First-principles data

## CoPd4Ni3 (P3m1), (11-20) surface, 5.3 Å film
PET-OMat-S (machine-learned potential) results
surface energy per unit area: 1.68 J m⁻²

## Ga2Te5 (101) surface (I4/m, no. 87), 20.6 Å thick
N12-SX results
remark: doubtful: it includes the strain energy of another functional's geometry
surface energy per unit area: 0.23 J m⁻²

## AlB2-type ZrB2 (10-11) surface (P6/mmm, no. 191), 10.8 Å thick
r2SCAN results
surface energy per unit area: 2.95 J m⁻²

## Sr2Sn2Bi (110) surface (Cmmm, no. 65), 8.7 Å thick
PET-OMAD-S (machine-learned potential) results
surface energy per unit area: 0.52 J m⁻²

## LiVF4 (100) surface (Cmmm, no. 65), 9.6 Å thick
r2SCAN results
surface energy per unit area: 2.02 J m⁻²

## Pd2Cu3Ga8 (010) surface (Cmmm, no. 65), 6.1 Å thick
r2SCAN results
surface energy per unit area: 1.24 J m⁻²

## Ti4RuCoCu2 (110) surface (P4mm, no. 99), 8.6 Å thick
PET-OMat-S (machine-learned potential) results
surface energy per unit area: 1.78 J m⁻²

## HfFePtAl (F-43m), (110) surface, 4.4 Å film
MACE-MPA-0 (machine-learned potential) results
surface energy per unit area: 1.69 J m⁻²